DFT results

According to r2SCAN, cubic LaKCs2Cl6 [Fm-3m] has a calculated minimum direct band gap of 5.474 eV.